First-principles data

[r²SCAN] RbHfTiN3 (Cmcm), neutral N vacancy, N-rich: formation energy = 3.50 eV
[r²SCAN] Cu2K2S4Zr (C2/m), neutral S vacancy, S-rich: formation energy = 3.23 eV
[r²SCAN] Cu3NbO4 (Pnma), neutral O vacancy, O-rich: formation energy = 3.99 eV
[r2SCAN+rVV10] kesterite-type Cu2SiTe4Zn, neutral Cu vacancy, Cu-rich: formation energy = 0.08 eV